Ca2ThB6C6 (space group Pbam)
functional: DFT (PBEsol)
volume: 10.6 Å³ per atom